First-principles data

According to LAK on r2SCAN geometries, an O atom (neighbours Ga at 1.86 Å (which has 4 O), Ga at 1.89 Å (3 O), Ga at 1.91 Å (5 O); 3.21 Å from the defect) at an O vacancy (charge +1; the missing O was bonded to 3 Ga; nearest metals Ga at 1.6 Å, Ga at 1.7 Å, Ga at 2.6 Å, Ga at 3.3 Å and Ga at 3.4 Å) in gallium zinc oxide (amorphous, 5 Ga per 1 Zn) (remark: not checked against measurements; a learned potential made the glass; the structure isn't a minimum in HSE06; this form is never the stable one in HSE06) has an isotropic component of the ¹⁷O hyperfine tensor of -19.8 MHz, a ¹⁷O HFC tensor principal value of least magnitude of -10.9 MHz, an intermediate-magnitude principal value of the ¹⁷O hyperfine tensor of -11.2 MHz and an oxygen-17 principal hyperfine parameter A of largest magnitude of -37.4 MHz.

According to r2SCAN molecular dynamics, one impact of a neutral 14.3 eV Xe atom on clean Pt(111) (incident at 45° from the normal, on a line that passes 0.89 Å from Pt at the top and 1.11 Å from Pt at the top, slab at 0 K, depths below the host's highest atom, negative above it) (remark: one trajectory, not a mean) has a distance from the projectile to the nearest atom at 1.3 fs of 4.42 Å, a distance from the projectile to the nearest atom at 16.5 fs of 3.92 Å, a distance from the projectile to the nearest atom at 30.6 fs of 3.51 Å, a distance from the projectile to the nearest atom at 44.8 fs of 3.18 Å, a distance from the projectile to the nearest atom at 59 fs of 2.76 Å and a distance from the projectile to the nearest atom at 73.7 fs of 2.18 Å.

According to r2SCAN+rVV10, a shorted capacitor of wurtzite AlN (0001) between Al-ended CoAl(001) electrodes (8 cation planes thick, CsCl-type CoAl strained to fit the film, abrupt single-domain model, planes counted from the interface that the polarization points away from) (remark: not checked against measurements) has an average Bader charge of the cations in cation plane 1 of 2.39 e, an average Bader charge of the cations in cation plane 2 of 2.40 e, an average Bader charge of the cations in cation plane 3 of 2.40 e, an average Bader charge of the cations in cation plane 4 of 2.40 e, an average Bader charge of the cations in cation plane 5 of 2.40 e and an average Bader charge of the cations in cation plane 6 of 2.40 e.

According to HSE, a Si dangling bond (backed by two Si and one Ge, a centre of the Pb family) near the interface of SiO2 on Si0.5Ge0.5(001) strained to Si (0.9 Å into the Si0.5Ge0.5 from interface 1, total charge +1, reaction: Si-H + H on an anion → bare Si + H2) (remark: one path at one site in one model; the reactants have a lower arrangement; this method missed its lab check) has a ΔE of the initial state vs. lone neutral DB, free H$_2$ and one hole at E$_{VBM}$(Si$_{0.5}$Ge$_{0.5}$) of 0.00 eV.

According to r²SCAN, a vacancy–vacancy defect pair ($\mathrm{V_{O}}$–$\mathrm{V_{In}}$) in InGaZnO$_4$ in P2/m (with its cations ordered, in its lowest form at each charge) (remark: not checked against measurements) has a minimum eigenvalue of the elastic dipole tensor P(q = -1), electron chemical potential at the VBM (positive for a defect that expands the host) of -3.5 eV, a median eigenvalue of P$_{ij}$ for q = -1 and E$_F$ = E$_v$ (positive = lattice expansion) of 2.4 eV and a highest elastic dipole principal value for the defect with charge -1, Fermi level at the top of the valence band (expansion positive) of 4.1 eV.

According to r²SCAN, Ru in P6$_3$/mmc (in compression along [0001], other stresses relaxed) has a d(Ru–Ru) of the most stretched bond at a compressive strain of 10% of 2.807 Å, a d(Ru–Ru) of the most stretched bond at a compressive strain of 12% of 2.847 Å, a d(Ru–Ru) of the most stretched bond at a compressive strain of 14% of 2.893 Å, a d(Ru–Ru) of the most stretched bond at a compressive strain of 16% of 2.949 Å and a d(Ru–Ru) of the most stretched bond at a compressive strain of 18% of 3.037 Å.

According to optB88-vdW//rev-vdW-DF2, the reaction cyclo[C(CH2CH3)(O)CHCHCHCHCH]* → PhEt* + O* on Mo(321) (PhEt: ethylbenzene) (remark: the same calculation in rev-vdW-DF2 missed its lab check) has an activation energy from the adsorbed reactant of 0.21 eV.

According to r2SCAN+rVV10, the reaction Si-CH3 + CH3OH → Si-OCH3 + CH4 of one molecule with one Si-CH3 bond in amorphous hydrogenated silicon carbonitride (a-SiCN:H) containing 39 at.% hydrogen (Si$_{36}$N$_{22}$C$_{28}$H$_{54}$ model) (at one 1.86 Å bond picked for a low product, with the attacked Si bonded to 1 H, 2 N and 1 C, and the leaving C to 3 H and 1 Si at angles of 105°, 107° and 120° to the bond, before the molecule comes) (remark: the glass is a bond-switching model) has a Bader atomic charge Q of the attacked silicon centre of 2.90 e and a Bader charge q(C) of the leaving atom of -0.75 e.

According to one-shot HSE06 on r2SCAN+rVV10 orbitals and geometries, a freestanding ZrO$_2$ membrane with (010) faces and 2 cation layers, derived from the polar oIII polymorph (Pca2_1) (polar axis c, with 2 H2O taken up on each face per 27 Å² cell) (remark: the same calculation in r2SCAN+rVV10 missed its lab check; rough, as the bare film leaves this phase) has an adsorption energy per H$_2$O relative to the bare film (negative if favorable) of -0.986 eV.

At the r2SCAN with spin–orbit coupling level, Al$_6$Re in Cmcm (remark: not checked against measurements) shows a λ$_{ep}$ of 0.450, a transport electron-phonon coupling constant λ$_{tr}$ along a of 0.435, a transport electron-phonon coupling constant λ$_{tr}$ along b of 0.451, a λ$_{tr}$ along the c axis of 0.505 and an ω$_{log}$ of 19.6 meV.

According to HSE, Li2LaTa2O7 in I4/mmm (r2SCAN structure) has an average carrier speed at the Fermi level of 7.58 ×10⁵ m/s.

According to r2SCAN-D4//ωB97X-D3(BJ), Cl⁻ production by DEA to gas-phase NbFCl$_2$ with NbFCl as the neutral fragment (remark: not checked against measurements) has a thermodynamic threshold energy at 0 K of 0.89 eV.

According to PBE0-D3(BJ)/SMD//B3LYP-D4 with 12 explicit outer waters, the displacement of H$_2$O from [Bi(NH$_3$)$_5$(H$_2$O)$_3$]³⁺ by NH$_3$ to form [Bi(NH$_3$)$_6$(H$_2$O)$_2$]³⁺ in aqueous solution (remark: the same calculation in ωB97M-V/SMD missed its lab check; the method's mean absolute error on like measurements is 2.2 log units) has a base-10 logarithm of the binding constant K at 25 °C of 1.4.

According to rev-vdW-DF2//r2SCAN+rVV10, the reaction O-H* + Ru(acac)2(CO)2 → O-Ru(acac)(CO)2* + Hacac (Ru(acac)2(CO)2 = bis(acetylacetonato)dicarbonylruthenium) at a full inhibitor layer of bis(dimethylamino)dimethylsilane (bound by SiMe2(NMe2)2 + H* → SiC4H12N* + C2H7N; 2.1 per nm²) on amorphous SiO$_2$ surface bearing 4.1 OH groups per nm² (1.45 nm² cell) (remark: not checked against measurements; a structure isn't fully relaxed; one patch of a glass that a learned potential made; the slab has a lower form; the top may be a constrained point on the way into the layer) has a transition-state energy relative to the separated reactants of 1.89 eV and a shift of the transition-state energy by the inhibitor, inhibited less uninhibited surface, each at its best site of 2.03 eV.

At the B3LYP-D4/C-PCM level, the second intermediate in the aqueous cleavage of the Si-O bond of Si(OH)3-OSiH3 (a cluster model of SiO2) by HF with H3O⁺ (3 further explicit waters, etchant at 1 mol/L, its parts already together, associative path; at this point: adduct) shows an interatomic distance r(Si-O) for the bond to the departing group of 1.942 Å, a new Si–F bond length of 1.669 Å and an angle of the new bond relative to the bond to the leaving group of 179 deg.

At the r²SCAN level, a Si–N defect pair ($\mathrm{Si_{Ga}}$–$\mathrm{N_{O}}$) in beta-Ga$_2$O$_3$ in C2/m (charge 0, on the O site with 4 Ga at 1.87 to 2.07 Å and the Ga site with 4 O at 1.84 to 1.87 Å) shows a net atomic charge from Bader analysis for one Ga atom 3.1 Å from the center of the defect of 1.92 e, a mean Bader charge on 2 O atoms at 3.4 Å from the defect centre of -1.31 e and a net atomic charge from Bader analysis for one O atom 3.5 Å from the center of the defect of -1.30 e.

According to r2SCAN+rVV10, the reaction O-H* + MoF6 → O-MoF5* + HF on amorphous Si$_2$N$_2$O (1.7 NH$_2$/nm², 3.4 OH/nm², 3.4 NH/nm²) (1.18 nm² cell) (remark: this method missed its lab check on barriers; includes a surface proton's move; its edge-sharing tetrahedra may be unusually reactive; one patch of a glass that a learned potential made; the slab has a lower form) has an E$_a$ from the adsorbed state of 0.75 eV.

According to GGA-PBEsol, the band of the Ge-H stretch of GeH bonded to three Si (one mode per cell) at the reacting site after the step SiH2Cl2(g) → SiHCl2* + H* (at neighbouring atoms of two dimers in one row (bare Ge and bare Ge)) on clean Si(001)-2×1 (2.4 nm² cell) (remark: the product may have lower forms) has a harmonic vibrational frequency of 2004 cm^-1.

According to r2SCAN+rVV10, the reaction SiH3CH3(g) → SiH2CH3* + H* (dissociative adsorption) at the two atoms of one dimer (bare Si and bare Si) on clean Si(001)-2×1, with one Ga atom just under the site (2.36 nm² cell) (remark: this method missed its lab check on barriers) has an activation barrier from the adsorbed state of 0.34 eV, a transition-state energy relative to the separated reactants of -0.25 eV, an activation energy for the back reaction of 2.06 eV and an overall barrier height, largest energy difference between any state and a later, higher one of 0.34 eV.

According to ωB97M-V//ωB97X-D3(BJ), gaseous MoBr3I (remark: the singlet is spin-contaminated, so the true gap may be twice this) has a singlet–triplet gap (E$_S$ − E$_T$) of 33.6 kJ mol⁻¹.

According to r2SCAN+rVV10, hexagonal 2H-MoSe$_2$ (P63/mmc) with Se sites 2.08% occupied by P (6.7×10²⁰ dopants/cm³) (bulk layered crystal, periodic array of neutral dopants, at the undoped r2SCAN+rVV10 lattice) (remark: not checked against measurements; rough, as the carriers share unlike valleys) has an average relative change in lattice parameter for an unconstrained cell of -0.193 %, a (c − c₀)/c₀ expected on cell optimisation of -0.784 %, a basal-plane strain upon cell relaxation of 0.102 %, a dopant lattice expansion coefficient β = (Δa/a)/N of -2.88 Å³ and a calculated shift in band-gap energy when only the dopants' lattice strain is included of -0.041 eV.

At the ωB97M-V/C-PCM//B3LYP-D4 with no outer waters and a literature proton hydration energy level, the aqueous-phase deprotonation reaction [Ce(HSO$_4$)(H$_2$O)$_7$]²⁺ → [Ce(SO$_4$)(H$_2$O)$_7$]⁺ + H⁺ (ligand, in any protonation state: sulfate) (remark: the same calculation in ωB97M-V/SMD missed its lab check) shows a dissociation constant (pKa, 25 °C) of -8.4.

According to HSE06 (relaxed in HSE06), interstitial O in amorphous Ga-Zn-O with an Ga/Zn atomic ratio of 2/1 (at a site where it rests at charge 0 as a peroxide ion, with O bonded to Ga at 1.85 Å, Ga at 1.97 Å, and O bonded to Zn at 2.03 Å, Ga at 2.13 Å) (remark: a learned potential made the glass; not checked against measurements, and a related check on crystals missed; one site in one model) has an effective correlation energy U of -1.38 eV.

According to r2SCAN with HSE06 band edges, P on O's site in Pb2ZrTiO6 in R3m (on the 9b site with 1 Zr + 1 Ti + 1 Pb neighbours at a mean 2.19 Å) (remark: the host's gap is unsure; this method missed its lab check) has a trap level E$_t$ − E$_v$ (−/3+) of 2.30 eV and a trap depth E$_c$ − E$_t$ (−/3+) of 1.58 eV.

According to DFT-LDA, polar orthorhombic (Pca21) HfO2 with Gd on 6.25% of the cation sites and compensating vacancies on 1.56% of the O sites ((111) film at -1% biaxial strain, one quasi-random Hf30Gd2O63 cell) (remark: not checked against measurements) has a cell parameter a of 5.172 Å, a cell length b of 4.979 Å and a unit-cell parameter c of 5.022 Å.

According to r2SCAN+rVV10, a 3-atom Sn cluster on bare NiSi(010), in the setting Pnma, whose b is the shortest axis (lowest form found, including any reaction with the surface) (remark: this method missed its lab check; may include a change of the surface itself; it reacts with the surface, and a lower structure may well be missing; the thin slab distorts; the surface is metastable, as it has a lower form) has an E$_b$/n relative to isolated adatoms (positive = attractive) of -0.14 eV and a cohesive energy per atom of the adsorbed cluster, including its bonding to the surface, vs. free atoms (positive = bound) of 4.25 eV.

According to optB86b-vdW on r2SCAN geometries, an Ag atom occupying a Sc lattice site in Al$_3$Sc in Pm$\bar{3}$m (remark: not checked against measurements) has an Ag impurity formation energy, referenced to bulk Ag and bulk Sc of 2.82 eV.

At the HSE level, amorphous In-Zn-O (In:Zn = 1:3) containing one interstitial O$_2$ molecule (at a site beside a void where it rests at charge 0 as a triplet O2 molecule, with O bonded to no metal, and O bonded to Zn at 2.30 Å) (remark: a learned potential made the glass; not checked against measurements, and a related check on crystals missed; one site in one model) shows a trap depth E$_c$ − E$_t$ (2−/0) of 0.45 eV, a trap depth E$_c$ − E$_t$ (−/0) of 0.58 eV and a trap depth E$_c$ − E$_t$ (2−/−) of 0.32 eV.

At the r²SCAN level, an O atom (bonded to 2 Ga and 1 Zn; 3.63 Å from the defect) at an O vacancy (charge 0; the missing O was bonded to 1 In and 2 Ga; nearest metals Ga at 1.5 Å, Ga at 1.6 Å, In at 2.7 Å, Zn at 3.3 Å and In at 3.5 Å) in amorphous multicomponent oxide with In, Ga and Zn cations in a mole ratio of 1:3:2 (remark: not checked against measurements; a learned potential made the glass; with the core hole its sign may differ) shows an initial-state chemical shift of the O 1s binding energy from its mean in the defect-free film of 0.61 eV and an initial-state contribution to the O 1s binding energy shift, referenced to the same atom with no defect present of -0.04 eV.

At the G₀W₀@r2SCAN + r2SCAN relaxation energies level, the Ni interstitial in w-AlN (remark: a lower state may be missing; less sure for a partly filled d or f shell; a charge may not be stable; the host's gap may be too narrow; not converged with the cell's size; not checked against measurements) shows a trap level E$_t$ − E$_v$ (2−/0) of 5.91 eV.

According to one-shot HSE06 on r2SCAN+rVV10 orbitals and geometries, a freestanding HfO$_2$ membrane with (001) faces and 6 cation layers, derived from the polar oIII polymorph (Pca2_1) (polar axis c, 1×2 cell, with 2 × (OH⁻ added on the positive face and H⁺ added on the negative face), doped with 1 Mg for Hf and 1 O vacancy per 52 Å² cell, dopants in the middle layers) (remark: not checked against measurements; the doped film is only metastable) has a solution energy (taking up rock-salt MgO and giving off monoclinic HfO2) of 0.711 eV per Mg.

According to GGA-PBEsol, the [1$\bar{1}$0]-axis Σ11 (113) symmetric tilt CSL boundary in Al (fcc) (remark: the same calculation in r2SCAN missed its lab check; sensitive to the k-points) has a specific grain boundary energy of 0.192 J m-2.